Calculated properties

crystal & system & functional & remark & two-body interaction energy at 1.6 Å separation [eV] & two-body interaction energy at 1.8 Å separation [eV] & two-body interaction energy at 2 Å separation [eV] \\
\hline
an isolated pair of neutral Ru and Sb atoms & lowest electronic state found, relative to the separate atoms & scalar-relativistic MP2 & not checked against measurements & 16.33 & 3.560 & -1.278 \\